DFT results

HISS gives a stack of nitrided SiO2 on Si(110) (at interface 1) (remark: one small model of the interface; the same calculation in HSE06 missed its lab check) a VBO, Si relative to a-SiO₂, E_v(Si) − E_v(a-SiO₂) of 3.94 eV and an E_CBM(a-SiO₂) − E_CBM(Si) of 3.19 eV.